Simulation summary

Task: estimate the r²SCAN result for NiAu<sub>4</sub>Ag (space group #123).
Answer: density of states within about 0.4 eV of the Fermi energy 0.641 states/eV per atom

Task: estimate the r²SCAN result for La<sub>i</sub><sup>0</sup> in LaTa<sub>6</sub>Sn<sub>6</sub> (space group #191) (26-atom supercell).
Answer: density of states within about 0.4 eV of the Fermi energy 0.414 states/eV per atom

Task: estimate the r2SCAN+rVV10 result for Si substituting for Al in κ-Co3AlC (space group Pm-3m) (25% Si).
Answer: density of states within about 0.4 eV of the Fermi energy 0.663 states/eV per atom

Q: What does HSEsol give for Mo<sub>3</sub>Ru<sub>5</sub> (space group #187)?
A: The density of states within about 0.4 eV of the Fermi energy is 0.712 states/eV per atom.